monoclinic Ge₂BiSbTeSe₄ (Cm) by DFT (PBEsol) → mass per unit volume 6.285 g/cm3, average nearest-neighbour interatomic distance 2.674 Å, a 12.85 Å, cell parameter along the b axis 5.771 Å, c-axis lattice parameter 9.110 Å, angle β between the conventional lattice vectors a and c 134.0 °
InAlAs2 (P3m1) by DFT (PBEsol) → average volume per atom 25.4 Å3/atom
monoclinic Li₂TaNbO₆ (C2/m) by DFT (PBE) (remark: doubtful: it includes the strain energy of another functional's geometry) → formation energy from the elements -2.59 eV/atom
HfTi2N3 (I4/mmm), (110) surface, 4.4 Å film by DFT (PBEsol) → calculated bandgap energy 0.00 eV